r2SCAN gives rhombohedral CsGeCl<sub>3</sub> (R3m, rhombohedral) a density of 3.20 g/cm³, an energy above competing phases of -25 meV/atom and a cohesive energy of 3.23 eV/atom. As measured, CsGeCl3 (hexagonal) has a density of 3.15 g/cm³ (298 K).